{"compound": "amorphous InGaO_x (In/Ga = 1/1)", "system": "O atom (neighbours Ga at 1.87 Å (which has 3 O), Ga at 1.94 Å (5 O), In at 2.27 Å (5 O); 3.38 Å from the defect) at an O vacancy (charge +1; the missing O was bonded to 1 In and 2 Ga; nearest metals Ga at 1.9 Å, Ga at 2.0 Å, In at 2.5 Å, In at 2.9 Å and Ga at 3.2 Å)", "method": "LAK on r2SCAN geometries", "remark": "a learned potential made the glass; it may ionize in a larger cell; this form is never the stable one in HSE06", "spin-up minus spin-down s-electron count in the atomic PAW sphere [electrons]": 0.005, "p-orbital spin population in the atom's PAW sphere [electrons]": 0.062}
{"compound": "gaseous Ru(CO)(CNMe)", "system": "name: carbonyl(methyl isocyanide)ruthenium", "method": "ωB97M-V//ωB97X-D3(BJ)", "remark": "a ground state's spin is unsure", "electronic energy of the triplet state with respect to the singlet state [eV]": -0.08}
{"compound": "a-InGaZnO (In:Ga:Zn = 4:1:1)", "system": "O atom (bonded to 2 In and 1 Ga; to 3 In and 1 Ga without the defect; 3.61 Å from the defect) at interstitial H (charge +1; as a hydroxyl; nearest metals In at 2.6 Å, Zn at 2.6 Å, In at 2.7 Å, In at 2.8 Å and Ga at 3.2 Å)", "method": "LAK on r2SCAN geometries", "remark": "such values missed their lab check; a learned potential made the glass", "¹⁷O NMR quadrupolar coupling parameter C_Q [MHz]": -3.08}
{"compound": "NO-covered Ni/Si-terminated NiSi(010) (b < a < c setting)", "system": "supercell area of 1.16 nm²", "method": "rev-vdW-DF2", "remark": "not checked against measurements", "coverage-averaged adsorption energy at 0.9/nm², per adsorbate, negative when stable [eV]": -2.61, "coverage-averaged adsorption energy at 3.5/nm², per adsorbate, negative when stable [eV]": -2.65, "coverage-averaged adsorption energy at 4.3/nm², per adsorbate, negative when stable [eV]": -2.50, "coverage-averaged adsorption energy at 5.2/nm², per adsorbate, negative when stable [eV]": -2.36, "coverage-averaged adsorption energy at 6.9/nm², per adsorbate, negative when stable [eV]": -2.14}
{"compound": "β-Ga2O3", "system": "H_i-N_O associate, charge 0, on the O site with 3 Ga at 1.84 to 1.94 Å, atom: Ga with 3 O at 1.83 to 1.89 Å and 1 N at 1.88 Å, 1.9 Å from the defect", "method": "r2SCAN meta-GGA", "ground-state Bader charge of Ga [e]": 1.84, "shift in the QTAIM atomic charge of Ga from its value in the defect-free crystal [e]": -0.07}
{"compound": "orthorhombic Hf0.5Zr0.5O2 film between (001)-oriented tungsten electrodes, with 6.0 extra oxygen atoms per square nanometer", "system": "O vacancy (3.9 Å into the orthorhombic Hf0.5Zr0.5O2 from the electrode's outer plane that the polarization points away from; nearest its centre are O at 2.0 Å, O at 2.1 Å and O at 2.1 Å) in a stack", "method": "PBEsol on r2SCAN geometries", "remark": "atoms' shifts narrowly missed their lab check; one small model of the interface; the stack has a lower, rebuilt form; includes a wider rearrangement of the stack", "defect-induced Zr 3d core-level binding-energy shift without final-state effects, for an individual atom 3.2 Å from the defect centre [eV]": -0.22, "defect-induced Hf 4f core-level binding-energy shift without final-state effects, for an individual atom 3.5 Å from the defect centre [eV]": 0.25, "defect-induced O 1s core-level binding-energy shift without final-state effects, for an individual atom 3.5 Å from the defect centre [eV]": -0.02, "defect-induced O 1s core-level binding-energy shift without final-state effects, for an individual atom 3.8 Å from the defect centre [eV]": 0.08}
{"compound": "Si-doped 180° (110) domain wall (Si on the Hf site) in the polar orthorhombic Pca2_1 phase of Hf0.5Zr0.5O2", "system": "with the tetragonal pattern reversed and the polar layers in register, cations ordered in planes that alternate along c, charge 0, defect at (0.5, 0.5, 0) of the non-polar parent's cell, one defect per 74 Å² of wall", "method": "LDA on r2SCAN+rVV10 geometries", "remark": "not checked against measurements", "defect binding energy at the domain wall, where positive values favour binding [eV]": 0.266, "absolute energy difference between the two domains [eV]": 0.000}
{"compound": "H2S-adsorbed hydroxylated bixbyite Y2O3 (111) surface, 3.1 bridging OH groups/nm²", "system": "coverage 0.52 × 10¹⁴ cm⁻², molecular state", "method": "r2SCAN+rVV10", "remark": "at best metastable, as a reacted form is lower in r2SCAN+rVV10", "surface distortion energy [eV]": 0.08, "distortion energy of the adsorbate, E_dist,ads [eV]": 0.07, "interaction energy (E_int) of the distorted fragments, adsorbate and surface [eV]": -0.81, "nonlocal correlation contribution to the adsorption energy (dispersion) [eV]": -0.14, "ΔZPE_ads [eV]": 0.05, "highest harmonic vibrational frequency of the adsorbate [cm^-1]": 2495}
{"compound": "silicon oxidation by aqueous H2O2 in the cluster approximation (Si-Si bond of SiH2(OH)-SiF3)", "system": "3 extra explicit H2O, [etchant] = 1 M, multistep oxidation pathway", "method": "ωB97M-V/C-PCM//B3LYP-D4", "remark": "this method missed its lab check; the change with temperature is unreliable", "log10 of the per-bond transition state theory rate in s⁻¹ at 80 °C in 1 M etchant": 2.8}
{"compound": "Σ25 (710)[001] symmetric tilt grain boundary in diamond-cubic Si", "method": "DFT (PBEsol)", "remark": "not checked against measurements", "W_sep [J/m^2]": 2.29}
{"compound": "Ge (Fd-3m) with Sb on 1.85% of the Ge sites (8.1×10²⁰ cm⁻³)", "system": "periodic array of neutral dopants, at the undoped r2SCAN lattice, no spin-orbit coupling, conduction band edge taken at L", "method": "HSE06 on r2SCAN geometries", "remark": "this method missed its lab check", "rigid-band blue shift of the absorption edge of the undoped host at the same electron density [eV]": 0.502, "electron optical mass (pristine host, rigid-band model, same carrier concentration) [m_e]": 0.176, "unscreened plasma energy of the undoped host in the rigid-band approximation at the same electron concentration [eV]": 2.52}
{"compound": "the reaction SiBrI3* → SiBrI2* + I* on Si-terminated Mo3Si(110)", "method": "RPBE//rev-vdW-DF2", "remark": "not checked against measurements", "reaction energy with each species adsorbed separately [eV]": -0.65}
{"compound": "rearranged form of amorphous SiO2 with F", "system": "one impact of a neutral 5 eV Cl atom, incident along the normal, aimed at a point 0.1 Å from the highest Si atom, on a line that passes 0.89 Å from F 0.8 Å above the top and 0.10 Å from Si 0.4 Å below the top, slab at 0 K, at the moment of the greatest force on the projectile", "method": "r2SCAN meta-GGA", "remark": "not checked against measurements; one trajectory, not a mean; a learned potential made the glass", "potential energy with respect to the substrate at rest and the projectile at infinite separation [eV]": 1.61}
{"compound": "ferroelectric Pca2_1 Hf0.5Zr0.5O2(001) film sandwiched between Mo(110) electrodes under short-circuit conditions", "system": "8-cation-layer ordered-alloy film, bcc-Mo electrodes strained to the film lattice, monodomain, sharp interfaces, P relative to cubic fluorite, topmost cation layer fully substituted with Al, 1/2 O vacancies at the top interface per cation in that layer, P pointing toward the top electrode", "method": "TASK on r2SCAN+rVV10 geometries", "remark": "not checked against measurements", "internal electric field along the film normal (positive along the polarization) [MV/cm]": -4.0}
{"compound": "gaseous SnBr4⁺", "system": "doublet, cation of: tin tetrabromide", "method": "ωB97X-D3(BJ)", "zero-point energy EZP [eV]": 0.092, "lowest harmonic vibrational frequency [cm^-1]": 51, "highest ν_harm [cm^-1]": 343}
{"compound": "HfO2 with the monoclinic P21/c structure and 6.25% cationic substitution by Ti", "system": "polar-phase (111) in-plane lattice, ε∥ = 0%, this phase in its lowest-energy epitaxial orientation, single quasirandom Hf30Ti2O64 supercell", "method": "r2SCAN meta-GGA", "remark": "not checked against measurements; the monoclinic phase is strongly distorted", "mean static k value at fixed strain": 26.6, "εr,⊥ (static, clamped), long axis ~55° and twofold axis ~55° to the film's normal, normal within its acute angle": 21.4, "mean high-frequency relative permittivity": 4.63, "minimum principal value of the static relative permittivity tensor at fixed strain": 16.3, "intermediate principal value of the clamped static dielectric tensor": 24.8, "highest principal static relative permittivity at constant strain": 38.7}
{"compound": "amorphous InGaZnO4", "system": "12 O atoms (those within 4 Å of the defect) at interstitial H (charge -1; as H on metal; nearest metals Zn at 1.6 Å, Zn at 1.7 Å, Zn at 3.0 Å, Ga at 3.1 Å and Zn at 3.2 Å)", "method": "r2SCAN meta-GGA", "remark": "not checked against measurements; a learned potential made the glass; usually not the lowest form at this charge; without the cell's charged background, about 0.2 eV higher per unit of positive charge", "site-averaged initial-state O 1s CLBE shift relative to the same sites without the defect [eV]": -0.15}
{"compound": "a-InGaZnO (In:Ga:Zn = 2:1:3)", "system": "Zn atom (neighbours O at 1.89, 1.90, 1.98 and 2.16 Å; nearest metal Zn at 3.00 Å), defect-free, melt-quenched sample 1", "method": "r2SCAN ΔSCF", "remark": "not checked against measurements; a learned potential made the glass", "EB(Zn 2p) − ⟨EB(Zn 2p, defect-free film)⟩ [eV]": -0.04}
{"compound": "potassium copper antimonide (KCu4Sb2)", "space_group": "R-3m", "system": "cell and coordinates from the r²SCAN meta-GGA", "method": "r2SCAN + SOC", "ballistic-limit conductance per cross-sectional area, current crossing the (0001) plane [×10¹⁵ S/m²]": 0.0236, "ballistic-limit conductance per cross-sectional area, current crossing the (10-10) plane [×10¹⁵ S/m²]": 0.425, "ballistic-limit conductance per cross-sectional area, current crossing the (11-20) plane [×10¹⁵ S/m²]": 0.403, "ballistic-limit conductance per cross-sectional area, current crossing the (10-11) plane [×10¹⁵ S/m²]": 0.421}
{"compound": "decomposition of adsorbed SiCl(CH3)3 to adsorbed SiCl(CH3)2 and adsorbed CH3 on the Mo(110) surface", "method": "harmonic transition-state theory on r2SCAN+rVV10//rev-vdW-DF2", "remark": "the same calculation in rev-vdW-DF2 missed its lab check on barriers; the path may rise further; only an estimate, as no saddle converged; a reactant or product has no intact minimum; further bonds break past the saddle", "log10(kf/s⁻¹) at 200 °C": 7.5, "log10(kf/s⁻¹) at 300 °C": 8.2, "log10(kf/s⁻¹) at 400 °C": 8.7, "log₁₀ of the surface reaction probability per collision from the gas phase at 300 °C": -1.2}
{"compound": "antipolar Pbca phase of Hf0.5Zr0.5O2 with 12.5% of the cations replaced by Gd, another 6.25% by Ti and 3.12% of the O atoms removed for charge compensation", "system": "unstressed, disorder represented by a single Hf13Zr13Gd4Ti2O62 quasirandom cell", "method": "HSE06 on r2SCAN+rVV10 geometries", "remark": "not checked against measurements; 4f levels left out", "theoretical bandgap (counting any defect levels) [eV]": 4.43}
{"compound": "BH2Cl(ads) → BHCl(ads) + H(ads) on the Co(0001) surface", "method": "RPBE//rev-vdW-DF2", "intrinsic activation energy of the surface step, from the adsorbed reactant [eV]": 0.15, "Ea,app (from the gas-phase reactant) [eV]": -0.97}
{"compound": "Ruddlesden–Popper (RP) compound Sr2TiO4", "system": "(001) film clamped to the lattice of SrRuO3, space group I4/mmm, the ideal Ruddlesden-Popper cell's axes a ≤ b", "method": "DFT (PBEsol)", "remark": "not checked against measurements", "cell parameter a [Å]": 3.900, "unit-cell edge length b [Å]": 3.900, "c-axis lattice constant [Å]": 12.438, "Vf.u. [Å^3]": 94.60, "mean bridging-anion bond angle between neighbouring octahedra [°]": 180.0}
{"compound": "Sc + Sr system (two neutral atoms in free space)", "system": "head-on approach along the lowest potential curve found, at the stated c.m. energy", "method": "scalar-relativistic LDA", "remark": "not checked against measurements", "r_min(E = 1 eV) [Å]": 2.166, "r_min(E = 3 eV) [Å]": 1.938, "r_min(E = 10 eV) [Å]": 1.647, "r_min(E = 30 eV) [Å]": 1.373, "r_min(E = 100 eV) [Å]": 1.068, "r_min(E = 300 eV) [Å]": 0.812}
{"compound": "the gas-phase reaction Si(CH3)3(OCH3) + cyclo[CH2SiH2CH2SiH2] → Si(CH3)3(CH2SiH2CH2SiH2OCH3)", "system": "second reactant: a molecular model of a carbosilane ring of two Si; surface modeled: a low-k organosilicate", "method": "ωB97M-V//ωB97X-D3(BJ)", "Eckart-barrier tunneling enhancement factor at the highest saddle point at 100 °C": 1, "Eckart-barrier tunneling enhancement factor at the highest saddle point at 200 °C": 1, "Eckart-barrier tunneling enhancement factor at the highest saddle point at 300 °C": 1, "Eckart-barrier tunneling enhancement factor at the highest saddle point at 400 °C": 1}
{"compound": "SiO2 on Si0.75Ge0.25(110) biaxially strained to the Si lattice constant", "system": "Si atom (bonded to 3 Si at 2.33 to 2.37 Å; 2.3 Å from the defect's centre; 2.6 Å into the Si0.75Ge0.25 from the interface) at a Si vacancy (charge -2; 4.5 Å into the Si0.75Ge0.25 from the interface) in a stack", "method": "PBEsol ΔSCF on HSE06 geometries", "remark": "atoms' shifts narrowly missed their lab check; one small model of the interface; the frozen core made Si's shifts 12% too large in test molecules", "defect-induced shift in the Si 2p binding energy of the same atom [eV]": -1.40, "Si 2p ΔBE, initial-state part (with defect minus without, same atom) [eV]": -1.31, "Si 2p chemical shift due to final-state effects, relative to the same atom in the defect-free system [eV]": -0.09}
{"compound": "HfO4Si", "space_group": "I4_1/amd", "system": "P_Si center, charge +1, atom: Hf with 8 O at 2.10 to 2.35 Å, 3.0 Å from the defect", "method": "HSE06 ΔSCF on r2SCAN geometries", "remark": "such values missed their lab check, which had only other elements; the frozen core may make Hf's shifts 10 to 20% too large", "Hf 4f XPS chemical shift relative to the defect-free host [eV]": 0.48}
{"compound": "gas-phase dissociative electron attachment e⁻ + Ru(acac)(CO) → Ru(CO) + acac⁻", "system": "acac: acetylacetonato", "method": "B2GP-PLYP-D3(BJ)//ωB97X-D3(BJ)", "remark": "not checked against measurements", "thermochemical threshold at 0 K [eV]": 1.09}
{"compound": "gas-phase dissociative ionization e⁻ + NMe → N⁺ + CH3 + 2 e⁻", "method": "CCSD(T)//ωB97X-D3(BJ)", "remark": "not checked against measurements", "thermochemical threshold at 0 K [eV]": 17.50}
{"compound": "the aqueous cleavage of the Si-N bond of SiH3-NHSiH3 (a cluster model of hydrogen-rich nitride or polysilazane) by HF", "system": "3 further explicit waters, etchant at 1 mol/L, associative path", "method": "PBE0-D3(BJ)/SMD//B3LYP-D4", "remark": "this method missed its lab check; ωB97M-V's Si-N barriers are far below those from measured etch rates", "Δ‡G at 25 °C (greatest increase from the reactants or any preceding local minimum) [kJ mol⁻¹]": 59.4, "log10 of the per-bond transition state theory rate in s⁻¹ at 25 °C in 1 M etchant": 2.4}
{"compound": "fluorinated anatase TiO2(101) at 10.3 F/nm²", "system": "reaction Ti* + 4 F* + 4 HCl(g) → Ti vacancy + TiCl4(g) + 4 HF(g) at a top Ti atom (originally bonded to 4 O and 2 F), 1.16 nm² supercell", "method": "RPBE//r2SCAN+rVV10", "remark": "r2SCAN+rVV10 missed its lab check on which materials etch", "overall reaction energy, normalised to the number of atoms removed [eV]": 2.18}
{"compound": "gas-phase ion-pair formation e⁻ + Ti(NEt2)2 → Ti(NEt2)⁻ + NEt2⁺ (rearranged) + e⁻", "method": "PBE0-D3(BJ)//ωB97X-D3(BJ)", "remark": "not checked against measurements", "thermochemical threshold at 0 K [eV]": 8.07}